[PBE] NiBr2, two-dimensional crystal (remark: without LO-TO splitting): highest zone-center phonon = 206 cm⁻¹
[PET-OMat-S (machine-learned potential)] rhombohedral Hg2PCl in No. 160 (remark: without LO-TO splitting): highest zone-center phonon = 287 cm⁻¹